DFT results

| Compound | Space group | Theory | net magnetization [Bohr magnetons per atom] |
|---|---|---|---|
| Cs3Fe4O8 | P-4 | r2SCAN+U | 0.07 |